First-principles data

Hf2ZrIn3, film with its surfaces parallel to the (010) planes, ~13 Å slab cut parallel to {110} of the tetragonal parent structure, with Ga occupying the outermost In sites / DFT-r2SCAN / E_vac − EF 3.77 eV
ScAu3 (100) in Pmmn, 4.8 Å thick / DFT-r2SCAN / E_vac − EF 4.46 eV
Y3Au4Ga2 in C2/m, (010) surface, 6.8 Å film / DFT-PBEsol / E_vac − EF 4.15 eV
Ti6Pb2O in P-3m1, (10-10) surface, 15.4 Å film / DFT-HSE06 / E_vac − EF 4.05 eV
Mo2Rh2Pt5 in C2/m, (100) surface, 16.5 Å film / DFT-r2SCAN / E_vac − EF 5.02 eV
BaNiZnAs2 (100) in I-4m2, 8.2 Å thick / vdW-DF3-opt1 / E_vac − EF 4.00 eV
TiSi (100) in Cmmm, 9.0 Å thick / HSEsol / E_vac − EF 3.93 eV
B2 VRu in Pm-3m, (110) surface, 12.6 Å film / SOGGA / E_vac − EF 4.65 eV
AgCu3Al2 (11-20) in P3m1, 4.1 Å thick / DFT-HSE06 (remark: doubtful) / E_vac − EF 4.47 eV
Y3NiZn2Al3 in P-62m, (10-10) surface, 12.0 Å film / optB86b-vdW / E_vac − EF 3.23 eV
RuCoNi (100) in C2/m, 5.2 Å thick / DFT-PBEsol / E_vac − EF 4.74 eV
SrIr2CuGa4 (11-20) in R-3m, 10.6 Å thick / BEEF-vdW / E_vac − EF 4.22 eV
YScN2 in R-3m, (10-10) surface, 6.7 Å film / DFT (LDA) (remark: doubtful) / E_vac − EF 3.55 eV
CaAs2 (010) in Pnma, 5.7 Å thick / mTASK (remark: doubtful) / E_vac − EF 3.65 eV
CaAl4 in I4/mmm, (100) surface, 10.7 Å film / PBEsol+D3 / E_vac − EF 3.85 eV
La8AuZn2 in C2/m, (010) surface, 7.8 Å film / DFT-r2SCAN / E_vac − EF 3.03 eV